GaNiTi (10$\bar{1}$0) surface [P$\bar{6}$2m], GaNiTi termination above Ga by DFT (r2SCAN) -> work function 4.4 eV
Bi$_{3}$LaSe$_{6}$ [P2$_{1}$/m] by r2SCAN+rVV10 with HSE06 band edges -> p type limit above valence band 0.37 eV, n type limit below conduction band 0.27 eV